Computed values

When MoO2Cl2 adsorbed on a full inhibitor layer of 3-hexyne (bound by hexyne → C6H9* + ½ H2; 2.8 per nm²) on clean TiN(100) (1.78 nm² supercell) is calculated with transition-state theory on optB88-vdW//r2SCAN+rVV10 (remark: not checked against measurements; its electronic state is in doubt; with estimated vibrations), the Arrhenius E_des for intact molecular desorption at 400 °C is 2.90 eV, the base-10 logarithm of the rate constant for desorption of the intact molecule in s⁻¹ at 250 °C is -8.9, the base-10 logarithm of the rate constant for desorption of the intact molecule in s⁻¹ at 400 °C is -2.6 and the base-10 logarithm of the rate constant for desorption of the intact molecule in s⁻¹ at 550 °C is 1.3.

We ran transition-state theory on ωB97M-V//r2SCAN+rVV10 on HfCl4 adsorbed on a full inhibitor layer of CF3COOH (bound by CF3COOH + NH2* → C2O2F3* + NH3; 3.4 per nm²), less one molecule per cell, on a-Si3N4 surface bearing 4.3 NH2 groups and 4.3 NH groups per nm² (1.16 nm² supercell) (remark: not checked against measurements; one patch of a glass that a learned potential made; the slab has a lower form; with estimated vibrations) and found that its Arrhenius E_des for intact molecular desorption at 250 °C is 1.21 eV, its base-10 logarithm of the rate constant for desorption of the intact molecule in s⁻¹ at 150 °C is 3.9, its base-10 logarithm of the rate constant for desorption of the intact molecule in s⁻¹ at 250 °C is 6.6 and its base-10 logarithm of the rate constant for desorption of the intact molecule in s⁻¹ at 350 °C is 8.5.

We ran transition-state theory on rev-vdW-DF2//r2SCAN+rVV10 on isopropoxodimethylaluminium adsorbed on a full inhibitor layer of acetylacetone (enol) (bound by Hacac + OH* → C5H7O2* + H2O; 3.6 per nm²), less one molecule per cell, on amorphous Al2O3 with 7.2 OH/nm² (1.11 nm² supercell) (remark: not checked against measurements; a better pose may have been missed; one patch of a glass that a learned potential made; the slab has a lower form; with estimated vibrations) and found that its Arrhenius E_des for intact molecular desorption at 250 °C is 0.94 eV, its base-10 logarithm of the rate constant for desorption of the intact molecule in s⁻¹ at 150 °C is 9.4, its base-10 logarithm of the rate constant for desorption of the intact molecule in s⁻¹ at 250 °C is 11.6 and its base-10 logarithm of the rate constant for desorption of the intact molecule in s⁻¹ at 350 °C is 13.0.

When (cyclopentadienyl)tris(dimethylamido)hafnium adsorbed on a full inhibitor layer of pivalic acid (bound by tBuCOOH + OH* → C5H9O2* + H2O; 2.8 per nm²) on amorphous SiO2 with 4.1 OH/nm² (1.45 nm² supercell) is calculated with transition-state theory on HSE06-D3(BJ)//r2SCAN+rVV10 (remark: not checked against measurements; one patch of a glass that a learned potential made; the slab has a lower form; with estimated vibrations), the Arrhenius E_des for intact molecular desorption at 250 °C is 0.83 eV, the base-10 logarithm of the rate constant for desorption of the intact molecule in s⁻¹ at 150 °C is 9.2, the base-10 logarithm of the rate constant for desorption of the intact molecule in s⁻¹ at 250 °C is 11.1 and the base-10 logarithm of the rate constant for desorption of the intact molecule in s⁻¹ at 350 °C is 12.4.

When HfCl4 adsorbed on Mo(110), with half a layer of O in threefold hollows (2×1) (1.12 nm² cell) is calculated with transition-state theory on optB88-vdW//r2SCAN+rVV10 (remark: not checked against measurements), the Arrhenius E_des for intact molecular desorption at 250 °C is 2.09 eV, the base-10 logarithm of the rate constant for desorption of the intact molecule in s⁻¹ at 150 °C is -8.1, the base-10 logarithm of the rate constant for desorption of the intact molecule in s⁻¹ at 250 °C is -3.3, the base-10 logarithm of the rate constant for desorption of the intact molecule in s⁻¹ at 350 °C is -0.1 and the base-10 logarithm of the rate constant for desorption of the intact molecule in s⁻¹ at 450 °C is 2.2.

When tris(dimethylamino)(methyl)silane adsorbed on amorphous HfO2 with 6.7 OH/nm² (1.19 nm² supercell) is calculated with transition-state theory on r2SCAN+rVV10 (remark: not checked against measurements; one patch of a glass that a learned potential made), the Arrhenius E_des for intact molecular desorption at 250 °C is 1.14 eV, the log10 of the prefactor of molecular desorption in s⁻¹ at 250 °C is 19.8, the base-10 logarithm of the rate constant for desorption of the intact molecule in s⁻¹ at 150 °C is 6.2, the base-10 logarithm of the rate constant for desorption of the intact molecule in s⁻¹ at 250 °C is 8.8, the base-10 logarithm of the rate constant for desorption of the intact molecule in s⁻¹ at 350 °C is 10.5 and the base-10 logarithm of the rate constant for desorption of the intact molecule in s⁻¹ at 450 °C is 11.8.

When Mo(CO)6 adsorbed on a full inhibitor layer of trichloro(propyl)silane (bound by Si(nPr)Cl3 → SiC3H7* + 3 Cl*; 1.3 per nm²) on clean W(110) (1.48 nm² supercell) is calculated with transition-state theory on rev-vdW-DF2//r2SCAN+rVV10 (remark: not checked against measurements; the adsorbed molecule has taken so much charge that it has all but reacted; the inhibitors move aside, over an unknown barrier; with estimated vibrations), the Arrhenius E_des for intact molecular desorption at 250 °C is 2.96 eV, the base-10 logarithm of the rate constant for desorption of the intact molecule in s⁻¹ at 150 °C is -15.7, the base-10 logarithm of the rate constant for desorption of the intact molecule in s⁻¹ at 250 °C is -9.0 and the base-10 logarithm of the rate constant for desorption of the intact molecule in s⁻¹ at 350 °C is -4.4.

When dichlorobis(cyclopentadienyl)hafnium adsorbed on a full inhibitor layer of bis(dimethylamino)dimethylsilane (bound by SiMe2(NMe2)2 → SiC6H17N2* + ½ H2; 1.9 per nm²), less one molecule per cell, on clean Ru(0001) (1.57 nm² supercell) is calculated with transition-state theory on optB88-vdW//r2SCAN+rVV10 (remark: not checked against measurements; with estimated vibrations), the Arrhenius E_des for intact molecular desorption at 250 °C is 1.37 eV, the base-10 logarithm of the rate constant for desorption of the intact molecule in s⁻¹ at 150 °C is 2.9, the base-10 logarithm of the rate constant for desorption of the intact molecule in s⁻¹ at 250 °C is 6.0 and the base-10 logarithm of the rate constant for desorption of the intact molecule in s⁻¹ at 350 °C is 8.1.